Calculated properties

BeCdZn2S4 (space group I-42m) | PBEsol | lowest optical phonon at the zone centre (negative if imaginary): 78.78 cm⁻¹ | mean electronic relative permittivity: 6.031 | long-wavelength refractive index (mean over directions): 2.456 | birefringence (extraordinary less ordinary index): -0.054
GaTa (space group P2$_1$/m) | HSE06 | density of states within about 0.4 eV of the Fermi level: 0.200 states/eV per atom
Sn$_4$CdZn$_3$Ba$_4$ (space group Imm2) | PBEsol | transverse speed of sound in a polycrystal: 2.072 km/s | elastic Debye temperature: 217.3 K
Ag$_2$Cu$_3$Sr (space group P6/mmm) | r²SCAN | calculated band gap: 0.0 eV
MgH$_4$O$_2$I$_2$ (space group C2/m) | r2SCAN+D3(BJ) | mean electron effective mass: 0.33 electron masses
ZnRh2 (space group Fd-3m) | PET-OMat-S (machine-learned potential) | lowest optical phonon at the zone centre (negative if imaginary): -109.4 cm⁻¹
WNb$_3$S$_8$ (space group R-3m) | rVV10 (remark: doubtful: the cell and its end members may not have kept one structure) | energy of mixing from NbS2 and WS2 in the R-3m structure: 5.724 meV/atom
SrYZn4 (space group Immm) | r²SCAN | volume: 22 Å³ per atom